Task: estimate the PBEsol result for Ta3Nb2Mo intermetallic (#65).
Answer: K0 209 GPa

Q: What does PET-OMAD-S (machine-learned potential) give for indium aluminum gallium phosphide (In3AlGa2P6) (#12) (remark: doubtful: the cell and its end members may not have kept one structure)?
A: The mixing energy relative to InAlP2 and InGaP2 in the R-3m structure is 0.383 meV atom⁻¹.

Task: estimate the PET-OMAD-S (machine-learned potential) result for strontium silver iodide (SrAgI6) (#2).
Answer: polycrystalline shear modulus in the Voigt-Reuss-Hill approximation 4.15 GPa, VRH-averaged elastic modulus E 10.83 GPa, highest Gamma-point phonon wavenumber of the calculated cell 158.0 cm⁻¹, Poisson's ratio (Voigt–Reuss–Hill average) 0.304, polycrystalline longitudinal elastic wave velocity vl 1.760 km/s and S-wave velocity of the polycrystalline material 0.934 km/s

Task: estimate the MS-B86bl result for Ga3AlN4 (P-43m) (+2.4% biaxial strain in the (001) plane).
Answer: V/N 11.5 Å^3/atom

Task: estimate the r2SCAN result for Mg3Y6Cu2Ni intermetallic (#65) (+0.5% biaxial strain parallel to (010)).
Answer: V/N 24.3 Å^3/atom

Q: What does HSE06 give for CaIn2S3O (Cm)?
A: The calculated Eg is 2.56 eV.

Q: What does LDA give for Sc2Br4ICl (Cm)?
A: The ΔEf is -2.06 eV atom⁻¹.

Task: estimate the GLLB-SC result for Sr2MgPbS4 (P2/m).
Answer: harmonic mean of the directional hole effective masses 0.654 m₀

Task: estimate the HISS result for SnSTe (#216).
Answer: V/N 28.7 Å^3/atom

Task: estimate the r²SCAN+D3(BJ) result for TaRbOIBr3 (#1).
Answer: V/N 30.1 Å^3/atom

Q: What does PBEsol give for AlInSbBi (Pmm2) (-1.6% biaxial strain in the (010) plane)?
A: The calculated Eg is 0.00 eV.

Q: What does PBEsol give for ordered Sn0.8Ge0.2Te (#79) (shear strain of +3.38% between the [100] and [001] directions)?
A: The E_strain is 1.377 meV atom⁻¹ and the σ_shear is 0.452 GPa.

Task: estimate the WC result for Mg3BeTe2S2 (#8) (remark: doubtful: it includes the strain energy of another functional's geometry).
Answer: ΔEf -0.93 eV atom⁻¹

Q: What does AFQMC give for SrSiSO6 (#149)?
A: The cohesive energy Ec is 5.090 eV atom⁻¹.

Q: What does HSE06+D3(BJ) give for zirconium telluride (Zr3Te2) (#139)?
A: The V/N is 23.2 Å^3/atom.

Task: estimate the HSE06 result for MnO (Cmc21) (-3% biaxial strain in the (001) plane).
Answer: total magnetic moment per atom 0.00 μB per atom

Q: What does HSE06 give for AuGeAs (#156)?
A: The lowest zone-center optical phonon frequency (negative if imaginary) is 99.02 cm⁻¹.

Task: estimate the HSE06 result for VAu intermetallic (#123) (remark: doubtful: it includes the strain energy of another functional's geometry).
Answer: ΔEf 0.12 eV atom⁻¹

Task: estimate the r2SCAN result for NaBaP (P4/nmm).
Answer: electron effective mass m* 0.36 m₀

Task: estimate the r2SCAN result for cobalt gallium sulfide (CoGaS) (#31) (remark: without LO-TO splitting).
Answer: top zone-centre optical mode 421 cm⁻¹

Task: estimate the HSE06 result for Ta2GeSi3 (P4mm).
Answer: lowest zone-center optical phonon frequency (negative if imaginary) 135.2 cm⁻¹

Q: What does SOGGA give for Nb3MoRu2 (Cmmm) (-1.5% biaxial strain in the (001) plane)?
A: The DOS near EF (about ±0.2 eV) is 0.705 states/eV per atom, the E_strain is 9.355 meV atom⁻¹ and the mean in-plane stress (negative in compression) is -5.820 GPa.

Task: estimate the EV93 result for MgKBN2 (#119).
Answer: direction-averaged optical dielectric constant 3.194 and long-wavelength refractive index n∞ averaged over polarisation directions 1.787

Q: What does r2SCAN give for Sc2PBi (#194)?
A: The unit-cell edge length a is 3.925 Å, the c-axis lattice parameter is 13.57 Å, the ρ_calc is 6.052 g/cm3, the average nearest-neighbor distance is 2.758 Å, the shortest Bi nearest-neighbour distance is 3.000 Å and the distance from Bi to its farthest first-shell neighbor is 3.000 Å.

Task: estimate the SG4 result for AuScS2 (R-3m) (remark: without LO-TO splitting).
Answer: top zone-centre optical mode 419 cm⁻¹

Q: What does N12 give for MgZn5Te6 (Pmm2)?
A: The calculated Eg is 1.41 eV.

Task: estimate the r²SCAN+rVV10 result for MoN2F4 (P-1) (at 1 GPa).
Answer: V/N 14.7 Å^3/atom

Task: estimate the HSE06+D3 result for SnHfSSe3 (#156) (under 1 GPa).
Answer: V/N 24.2 Å^3/atom

Q: What does PET-OMat-S+D3(BJ) (machine-learned potential) give for Cd2Be2S3Se (R3m)?
A: The K0 is 67 GPa.

Q: What does r2SCAN give for Sc2MoAl3 intermetallic (#166)?
A: The DOS near EF (about ±0.2 eV) is 0.721 states/eV per atom, the direction-averaged ωp is 3.763 eV, the Drude ħω_p (ab-plane component) is 3.781 eV, the free-carrier plasma energy in the c direction is 3.727 eV, the orientationally averaged ρλ figure of merit is 13.84 10⁻¹⁶ Ω m² and the ρλ figure of merit for basal-plane transport is 13.28 10⁻¹⁶ Ω m².

Task: estimate the AM05 result for Zn5MgSe4Te2 (#157).
Answer: V/N 25.0 Å^3/atom

Task: estimate the PBEsol result for vanadium molybdenum germanide (V3Mo3Ge2) (#155).
Answer: resistivity ρ at 300 K 44.4 μΩ-cm